According to r²SCAN, W at the (11-21)[1-100] symmetric tilt grain boundary in hcp Ru (one solute atom per 0.84 nm²) (remark: not checked against measurements; the host has moments that may be an artifact) has a segregation energy to the free surface, referenced to a substitutional solute in bulk Ru, most favourable site on either fracture surface (negative favours segregation) of -0.29 eV.

At the r²SCAN level, Cu at the coincidence-site-lattice interface Ru(0001)/β-Si3N4(0001) (one impurity atom per 1.58 nm², near-coincidence match of 25:3 surface cells, in-plane rotation 30°, misfit accommodated by straining Si3N4 2.6% and 2.6%) (remark: not checked against measurements; an idealized interface, with no sites tried inside the Si3N4; may not be fully relaxed; includes a transfer of charge that parted faces wouldn't have) shows a free-surface segregation energy of a substitutional solute in bulk ruthenium, segregated to the Si3N4 fracture surface (negative if bound) of -0.18 eV.